Computed values

Task: estimate the LDA result for Ag3Hg2In3Te4Se4 (space group P2) (remark: doubtful: it includes the strain energy of another functional's geometry).
Answer: energy of mixing from Ag3Hg2In3Te8 and Ag3Hg2In3Se8 in the P-4 structure 12.61 meV/atom